Computed values

r²SCAN predicts that SrAgBi [P6̄m2] has a density ρ of 7.188 g/cm³, an average nearest-neighbor distance of 3.071 angstrom, an a-axis lattice constant of 4.844 angstrom, a c-axis lattice parameter of 4.597 angstrom and a ⟨dNN⟩ (Ag site, 3-fold coordination) of 2.797 angstrom.
r²SCAN gives Ti₃Ir [Immm] a formation energy of -0.62 eV atom⁻¹.
PBEsol predicts that Ga₂InPAs₂ [P3m1] (under biaxial strain of +1.5% in the (0001) plane) has an energy relative to the unstrained structure of 4.514 meV atom⁻¹ and an average in-plane stress (tensile positive) of 2.075 GPa.
PBEsol gives Sc₄AgNi₂Mg [R3̄m] an atomic volume of 17.8 Å3/atom.
HSE06 gives Be₂Zn₃S₅ [R3m] a calculated energy gap of 3.88 eV.
PBEsol gives ordered ZrMo₁.₅W₀.₅O₈ [P1] (under biaxial strain of +0.5% in the (001) plane) a conduction-band effective mass of 1.84 m0.
rSCAN predicts that V₇Ru [I4/mmm] has a calculated energy gap of 0.00 eV.
HSE06 predicts that Sr₂AuAsO₆ [C2/m] has a conduction-band effective mass of 2.60 m0.
r²SCAN predicts that Nb₃Mo₃SnGe [R3] has a bulk modulus K of 209 GPa.
r²SCAN predicts that IrO₃ [R3̄c] (under biaxial strain of +1% in the (112̄0) plane) has an atomic volume of 10.9 Å3/atom.
PET-OMat-S (machine-learned potential) gives UNiP₂ [P4/nmm] a formation energy of -0.82 eV atom⁻¹.
AM05 predicts that Rb2PbTe2 [Ibam] (remark: doubtful) has a conduction-band effective mass of 0.86 m0.